Calculated properties

Ge7Si5 [P3m1], neutral Ge vacancy (site 5 of 7), 48-atom cell, Si-rich by DFT-r2SCAN (remark: doubtful) => formation enthalpy 2.63 eV